crystal & symmetry & theory & result \\
\hline
Sr3PtHfTiO9 & P21/c & HSE & theoretical band gap 3.7 eV \\
CuZnGaSe3 & Cm & the study of doping limits (r²SCAN, against HSE06's band edges) & n-type doping limit below the conduction-band bottom 0.32 eV; p-type doping limit above the valence-band top -0.07 eV \\